Calculated properties

Si0.5Ge0.5(100)-(2×1), with one H on each dimer atom versus amorphous SiO2 with 4.1 OH per nm², initial uptake of tricarbonyl(trimethylenemethane)ruthenium after the inhibitor (dimethylamino)trimethylsilane (100 Pa; a layer with a one-molecule gap in each cell wherever it stays), P_prec = 10 Pa by transition-state theory on rev-vdW-DF2//r²SCAN+rVV10 (no better than guessing on published processes) (remark: this method missed its lab check on sticking probabilities; first steps on ideal surfaces, not a film's selectivity; one patch of a glass that a learned potential made; the limits are for a further step that takes 1 s or no time; the reference surface relaxed to a lower form; the slab has a lower form; this approach missed its lab check on selectivity; uptake on H-terminated SiGe is rough; uptake on SiO2 is rough) → lower limit of log10 of the uptake rate on H-terminated SiGe over that on SiO2 (250 °C) 1.8, upper limit of log10 of the uptake rate on H-terminated SiGe over that on SiO2 (250 °C) 4.3